First-principles data

1. Be4FePb intermetallic [F-43m]: LAK volume per atom 11.0 A^3/atom
2. nickel silver manganese oxide (NiAg2Mn2O6) [R3], at 2 gigapascals: PBEsol volume per atom 10.9 A^3/atom
3. In4Al3Sb2As5 [R3m]: r2SCAN volume per atom 27.9 A^3/atom
4. copper silver lead telluride (Cu3AgPb2Te6) [P1]: HSE06 volume per atom 31.0 A^3/atom
5. Bi8O8Te3S [P4/mmm]: PET-OMat-S (machine-learned potential) volume per atom 20.1 A^3/atom
6. magnesium cadmium mercury selenide (MgCdHg2Se4) [R3m], R3m chemical order, 20% hetero-pairs: PBEsol volume per atom 28.1 A^3/atom
7. Cd2Sn2SiO8 [C2/m]: r2SCAN volume per atom 12.9 A^3/atom
8. TiCo4Pt intermetallic [F-43m]: r2SCAN (remark: doubtful) volume per atom 12.3 A^3/atom